At the PW91 level, Sc$_{5}$In$_{3}$N$_{8}$ in Pmm2, #25 (uniaxial ε_[010] = +2.4%, ε$_{⊥}$ = 0) shows a CBM effective mass of 0.33 m_e.
According to rev-vdW-DF2, GeSnS$_{2}$ in Pma2, #28 has a CBM effective mass of 0.31 m_e.